DFT results

Formula, Space group, Case, Functional, Remark, Energy relative to the zinc blende structure [meV/atom]
ZnO, P63/mmc, -, revPBE, doubtful: it includes the strain energy of another functional's geometry, 205.7
wurtzite gallium(III) phosphide, -, -, revPBE, -, 9.53
hexagonal zinc(II) selenide, -, -, r2SCAN+D3(BJ), doubtful: it includes the strain energy of another functional's geometry, 4.75
rock-salt cadmium(II) sulfide, #225, initial space group Pmmn, PBE+D4, -, 52.34